Calculated properties

| crystal | space group | functional | shortest distance from Sn to its first shell of neighbours [Å] | longest distance from Sn to its first shell of neighbours [Å] |
|---|---|---|---|---|
| SnSi₇C₈ | Cm, monoclinic | r²SCAN | 2.061 | 2.134 |